- AlKOS [Cmce]: r²SCAN hole self-trapping energy 0.42 eV, position of the hole polaron level relative to the valence band edge 1.15 eV
- MgB2Se4 [I-4]: r²SCAN (remark: no self-trapped carrier was found) hole self-trapping energy 0.00 eV
- ZnMg3S4 [Pmn2_1]: r²SCAN hole self-trapping energy 0.10 eV, position of the hole polaron level relative to the valence band edge 1.50 eV
- B2O3 (boron oxide) [C2/c]: r2SCAN+rVV10 hole self-trapping energy 0.67 eV, position of the hole polaron level relative to the valence band edge 1.95 eV
- Zn7GeS16H16 [C2]: r²SCAN hole self-trapping energy 0.81 eV, position of the hole polaron level relative to the valence band edge 1.81 eV
- Ta2Te2O9 [Pbcn]: r²SCAN hole self-trapping energy 0.63 eV, position of the hole polaron level relative to the valence band edge 1.71 eV
- MgZnO2 [P4/nmm]: r²SCAN hole self-trapping energy 0.10 eV, position of the hole polaron level relative to the valence band edge 1.31 eV
- HfGeO4 [I41/amd]: r²SCAN hole self-trapping energy 0.55 eV, position of the hole polaron level relative to the valence band edge 1.69 eV
- GeSiO4 [Cmmm]: r²SCAN hole self-trapping energy 0.10 eV, position of the hole polaron level relative to the valence band edge 0.96 eV
- BeZn3Se4 [P-43m]: r²SCAN (remark: no self-trapped carrier was found) hole self-trapping energy 0.00 eV
- zircon-type NbBO4: r²SCAN (remark: no self-trapped carrier was found) hole self-trapping energy 0.00 eV
- Na8O8H6 [P-1]: r2SCAN+rVV10 hole self-trapping energy 2.03 eV, position of the hole polaron level relative to the valence band edge 4.01 eV
- Ba6Ga10Al2O25 [C2]: r²SCAN hole self-trapping energy 1.46 eV, position of the hole polaron level relative to the valence band edge 3.06 eV
- SrCa3Ga4Al2O14 [Cm]: r²SCAN hole self-trapping energy 1.62 eV, position of the hole polaron level relative to the valence band edge 3.22 eV
- WLa2O6 [Ccce]: r²SCAN hole self-trapping energy 0.53 eV, position of the hole polaron level relative to the valence band edge 1.56 eV
- Al3Be2Zn2Li3S10 [P1]: r²SCAN hole self-trapping energy 0.15 eV, position of the hole polaron level relative to the valence band edge 1.03 eV
- alpha-quartz silica [P3_121]: r²SCAN hole self-trapping energy 0.68 eV, position of the hole polaron level relative to the valence band edge 2.06 eV
- Ba8Ti4O17 [P1]: r²SCAN hole self-trapping energy 1.17 eV, position of the hole polaron level relative to the valence band edge 2.46 eV
- BaY2O4 (barium yttrium oxide) [Pnma]: r²SCAN hole self-trapping energy 0.45 eV, position of the hole polaron level relative to the valence band edge 1.37 eV
- AlSiAsO6 [P42nm]: r²SCAN hole self-trapping energy 0.03 eV, position of the hole polaron level relative to the valence band edge 0.65 eV
- RbKTiO4 [Cc]: r²SCAN hole self-trapping energy 1.31 eV, position of the hole polaron level relative to the valence band edge 2.76 eV
- In2Na2K8OS7 [P1]: r2SCAN+rVV10 hole self-trapping energy 0.58 eV, position of the hole polaron level relative to the valence band edge 1.50 eV
- CaO2 [Pa-3]: r²SCAN hole self-trapping energy 1.17 eV, position of the hole polaron level relative to the valence band edge 2.70 eV
- Li2La8Si6O26 [P-3]: r²SCAN hole self-trapping energy 1.36 eV, position of the hole polaron level relative to the valence band edge 2.81 eV
- Sc2BiSbO6 [R3]: r²SCAN hole self-trapping energy 0.71 eV, position of the hole polaron level relative to the valence band edge 1.60 eV
- Zn2GeO4 (zinc germanate) [R-3]: r²SCAN hole self-trapping energy 0.52 eV, position of the hole polaron level relative to the valence band edge 1.45 eV
- NaAgAl2O4 [Pc]: r2SCAN+rVV10 hole self-trapping energy 0.64 eV, position of the hole polaron level relative to the valence band edge 1.68 eV
- SrI2 (strontium iodide) [P-3m1]: r2SCAN+rVV10 hole self-trapping energy 0.13 eV, position of the hole polaron level relative to the valence band edge 1.20 eV
- Ca2Si3O8 [P2_1/c]: r²SCAN hole self-trapping energy 1.28 eV, position of the hole polaron level relative to the valence band edge 3.04 eV, O-centered hole polaron level depth 3.04 eV
- ErPrO3 [Pnma]: r²SCAN hole self-trapping energy 0.54 eV, position of the hole polaron level relative to the valence band edge 1.97 eV
- ReCs3O5 [P3_121]: r²SCAN hole self-trapping energy 1.36 eV, position of the hole polaron level relative to the valence band edge 2.85 eV
- CaSi4O9 [P-1]: r²SCAN hole self-trapping energy 1.40 eV, position of the hole polaron level relative to the valence band edge 3.07 eV, O-centered hole polaron level depth 3.07 eV